First-principles data

When Al₃CrO₆ (#146) is calculated with r2SCAN+U, fully quasi-harmonic, the mean linear thermal expansion at 300 K in the full quasi-harmonic approximation by r2SCAN+U is 5.5 10⁻⁶/K. When MnV2O7 (P63/m) is calculated with r2SCAN+U, fully quasi-harmonic, the mean linear thermal expansion at 300 K in the full quasi-harmonic approximation by r2SCAN+U is 4.4 10⁻⁶/K. We ran r2SCAN+U, fully quasi-harmonic on FeAl3O6 (R3) and found that its mean linear thermal expansion at 300 K in the full quasi-harmonic approximation by r2SCAN+U is 6.1 10⁻⁶/K.